Computed values

Compound & Space group & System & Method & Result \\
\hline
tetragonal perovskite SRO & I4/mcm & -1% biaxial strain in the (001) plane & MACE-MPA-0 (machine-learned potential) & E$_{strain}$ 1.364 meV per atom; mean in-plane normal stress in the tension-positive convention -1.763 GPa \\
SnPt$_2$S$_6$ & P$\bar{3}$m1 & - & PET-OMat-S+D3(BJ) (machine-learned potential) & cell volume per atom 19 A^3/atom \\
TaMoS$_4$ & - & two-dimensional crystal, +4.5% biaxial strain in its plane & GGA-PBE & electronic density of states near the Fermi level (within about 0.2 eV) 0.396 states/eV per atom; E$_{strain}$ 55.03 meV per atom; mean in-plane stress (σ$_{xx}$ + σ$_{yy}$)/2 (negative in compression) 5.871 N/m \\
Ti$_3$Ir$_3$GeSi$_2$ & P$\bar{6}$2m & - & GGA-PBEsol & electronic density of states near the Fermi level (within about 0.2 eV) 0.686 states/eV per atom \\